DFT results

formula, space group, system, functional, theoretical smallest valence-to-conduction band gap at the same k-point [eV]
rhombohedral lithium scandium tetrafluoride, #166, -, HSEsol, 8.323
trigonal MgHgZnS3, #156, using the CdHgZnS3 cell parameters, PBE0@PBE, 2.534